r²SCAN gives Zr2CN in No. 166 a CIELAB a* − b* of 27.
r²SCAN gives Li16Cu32GaGe3Si12 in No. 107 a CIELAB a* − b* of 32.
r²SCAN gives Ir3Ga3Ge4 in No. 229 a CIELAB a* − b* of 11.
r²SCAN gives Ti5N2 in No. 15 a CIELAB a* − b* of -3.0.